DFT results

Task: estimate the ωB97X-D3(BJ) result for gaseous BF3(SMe2) (name: (dimethyl sulfide)trifluoroboron).
Answer: zero-point energy EZP 2.464 eV

Q: What does r2SCAN+rVV10 give for wurtzite-type GaN with zinc substituted on 25% and titanium on 25% of the cation sites (stress-free, one quasi-random Ga24Zn12Ti12N48 cell)?
A: The average Born dynamical charge of Ga transverse to the c axis is 2.81 e, the mean Born effective charge of gallium parallel to the c axis is 2.91 e, the average Born dynamical charge of Zn transverse to the c axis is 1.96 e, the mean Born effective charge of zinc parallel to the c axis is 2.11 e, the average Born dynamical charge of Ti transverse to the c axis is 3.62 e and the mean Born effective charge of titanium parallel to the c axis is 3.87 e.

Q: What does RPBE ΔSCF on r2SCAN+rVV10 geometries give for a surface Al atom (bonded to 6 Ni and 2 Al, and to C and Al of the adsorbate; 0.3 Å above the adsorbate-free surface's top heavy atom) beside intact adsorbed AlMe3 on clean NiAl(110) surface (coverage 1.08 per nm²) (remark: its lab check passed, but had no case like this; its calibration, in a metal, may not carry over)?
A: The Fermi-referenced Al 2p3/2 XPS binding energy calibrated to a single measured peak is 72.74 eV.

Q: What does r2SCAN+rVV10 give for atomic H adsorbed on hydroxylated monoclinic HfO2(-111), with 2.3 terminal OH and 2.3 bridging OH per nm² (coverage 0.76 per nm²) (remark: a bond of the surface opens)?
A: The net QTAIM charge of the adsorbate is 0.59 e, the E_vac(after adsorption) − E_vac(before adsorption) is -0.12 eV and the magnitude of the net Hirshfeld spin moment on the adsorbate is 0.03 μB.

Task: estimate the ωB97X-V result for the reactant complex of the gas-phase oxidative addition Ru(C6H6) + SiH2Cl2 → Ru(SiH2Cl)(C6H6)Cl (triplet).
Answer: r(Si–Cl) of the scissile bond 2.04 angstrom, Si-Cl Mayer bond order (bond broken by the reaction) 1.18, Ru-Si bond distance (bond that forms during the reaction) 5.66 angstrom, MBO(Ru–Si) for the bond formed during the reaction 0.00, Ru-Cl bond distance (bond that forms during the reaction) 5.23 angstrom and MBO(Ru–Cl) for the bond formed during the reaction 0.00

Task: estimate the transition-state theory on rev-vdW-DF2//r2SCAN+rVV10 result for the reaction O-SiHMe2* + H → O-SiHMe(CH2)* + H2 (hydrogen abstraction by a radical; following O-H* + SiH2Me2 → O-SiHMe2* + H2; the grafted Si is bonded to one O of the surface) on α-cristobalite SiO2(101) with 4.9 single silanols per nm² (1.63 nm² cell) (remark: not checked against measurements).
Answer: log10 of the gas-surface reaction rate per available site (s⁻¹) at a reactant partial pressure of 1 Torr and 100 °C 4.5, log10 of the gas-surface reaction rate per available site (s⁻¹) at a reactant partial pressure of 1 Torr and 200 °C 4.7, log10 of the gas-surface reaction rate per available site (s⁻¹) at a reactant partial pressure of 1 Torr and 300 °C 4.8 and log10 of the gas-surface reaction rate per available site (s⁻¹) at a reactant partial pressure of 1 Torr and 400 °C 4.9

Task: estimate the vdW-DF2 result for hexafluoroacetylacetone (enol) adsorbed on Mo(110), with half a layer of O in threefold hollows (2×1) (coverage 0.89 per nm², reacted: split into C5HO2F6 (on Mo) and H (on O), 1 O-H bond opened) (remark: not checked against measurements; other products may be lower).
Answer: reaction energy for chemisorption from the gas, with reaction at the surface (negative = exothermic) -1.27 eV

Task: estimate the rev-vdW-DF2 result for the band of the bend of OH bonded to Al (mixed with the Al-O stretch of OH bonded to Al; 6 modes per cell) on AlN(10-10), with one OH on each top Al and one H on each top N (0.9 nm² cell) (remark: not checked against measurements).
Answer: infrared intensity per cell for polarization perpendicular to the surface 120 km/mol

Q: What does CCSD(T)//ωB97X-D3(BJ) give for the gas-phase dissociative ionization e⁻ + BMe2(NH3) → BMe2⁺ + NH3 + 2 e⁻ (remark: not checked against measurements)?
A: The thermochemical threshold at 0 K is 6.89 eV.

Q: What does ωB97M-V/C-PCM//B3LYP-D4 give for HCl attack on a GeCl(OH)2-OGeH3 cluster representing GeO2 with Ge–O bond rupture in aqueous medium (3 further explicit waters, etchant at 1 mol/L, its parts already together, associative path) (remark: this method missed its lab check; in ωB97M-V/SMD it lies below a neighboring minimum, so is no barrier from that side)?
A: The relative Gibbs energy of TS2 (hydrogen transfer, 25 °C, separated reactants as zero) is 15.9 kJ mol⁻¹.

Task: estimate the r2SCAN+rVV10 result for a 6-atom Cu cluster on the bare, p(2×2)-reconstructed Si(100) surface with buckled dimers (lowest form found, unreacted with the surface) (remark: this method missed its lab check).
Answer: Eb/n relative to isolated adatoms (positive = attractive) 0.28 eV, formation energy per atom with respect to bulk metal 0.42 eV, energy released per atom on forming the adsorbed cluster from free gas-phase atoms (positive if exothermic) 3.72 eV, reaction energy for dissociation into adsorbed fragments of 4 and 2 atoms 0.38 eV and reaction energy for dissociation into adsorbed fragments of 3 and 3 atoms 0.43 eV

Task: estimate the HSE06 on r2SCAN geometries result for a Ga atom (bonded to 4 O; 3.94 Å from the defect) at an O vacancy holding one H (charge +1; as H on metal; the missing O was bonded to 4 In; nearest metals In at 2.0 Å, In at 2.4 Å, In at 2.5 Å, In at 2.6 Å and In at 3.2 Å) in amorphous indium-gallium oxide (3:1 In:Ga) (remark: such values missed their lab check; a learned potential made the glass).
Answer: ⁷¹Ga C_Q -16.6 MHz